Compound	System	Theory	Remark	Solution energy of N taking up HF and NH3 and giving off H2O [eV per N]	ΔE_vac(doped) − ΔE_vac(undoped), both taken as the originally higher-E_vac face minus the originally lower one [eV]
a free-standing (001) film of 6 cation layers cut from monoclinic (P21/c) Hf0.5Zr0.5O2	Hf and Zr in alternate planes, 2×1 cell, bare, doped with 1 N for O and 1 F for O per 53 Å² cell, dopants in the outermost cation layer at the face with the lower vacuum level before doping	r²SCAN on r²SCAN+rVV10 geometries	not checked against measurements	0.975	0.12